When cubic ordered Ba$_{0.5}$Sr$_{0.5}$NiO$_{3}$ [Fm$\bar{3}$m] is calculated with PET-OMat-S (machine-learned potential) (remark: doubtful: the cell and its end members may not have kept one structure), the mixing energy relative to SrNiO$_{3}$ and BaNiO$_{3}$ in the Pm$\bar{3}$m structure is 11.02 meV/atom.